{"formula": "CsNaHgS₂", "sg": "I4̄m2", "xc": "LDA+U", "remark": "doubtful", "static permittivity": 13.7}
{"formula": "SnHfSi₂O₈", "sg": "Cmm2", "xc": "HSE06", "calculated smallest direct gap [eV]": 4.541}
{"formula": "CaIrRuGe₂", "sg": "I4̄m2", "case": "on the lattice of CaCoRuGe2", "xc": "HISS", "calculated band gap [eV]": 0.00}
{"formula": "CrPt₂Pd", "sg": "P4/mmm", "xc": "r²SCAN+rVV10", "density of states within about 0.2 eV of the Fermi level [states/eV per atom]": 1.244, "mean Fermi velocity [10⁵ m/s]": 3.059, "spin polarisation near the Fermi level [%]": 43.38, "largest spin moment on one atom [μB]": 3.185}
{"formula": "SrPdAuAg", "sg": "I4̄m2", "case": "on the lattice of CaPdAuAg", "xc": "HSE12s", "calculated band gap [eV]": 0.00}
{"formula": "In₃O₂", "sg": "R3̄m", "xc": "r2SCAN", "density [g/cm³]": 6.726, "mean distance to the nearest neighbour [Å]": 2.365, "lattice constant a [Å]": 3.338, "mean distance from the O site to its 6 nearest neighbours [Å]": 2.682}
{"formula": "LaCuSb", "sg": "P6₃/mmc", "xc": "MACE-MPA-0 (machine-learned potential)", "shear modulus (Hill average) [GPa]": 36.12, "Young's modulus (Hill average) [GPa]": 92.27, "Poisson's ratio (Hill average)": 0.277, "longitudinal speed of sound in a polycrystal [km/s]": 4.033, "transverse speed of sound in a polycrystal [km/s]": 2.239, "elastic Debye temperature [K]": 254.2}
{"formula": "TiHfCN", "sg": "I4̄m2", "xc": "MACE-MPA-0 (machine-learned potential)", "volume [Å³ per atom]": 11.0}